Computed values

According to hybrid DFT (HSE06), C in an interstitial position in monoclinic hafnium oxide (P2<sub>1</sub>/c) (N↑ − N↓ equivalent to 1 μB at q = -1 and 0 μB at q = -2, higher-lying local minimum at q = -1) (remark: one charge is never the lowest (negative U)) has a ΔQ (-1/-2) of 2.86 amu^½ Å and a ΔR<sub>max</sub> between charge states -1 and -2 of 0.28 Å.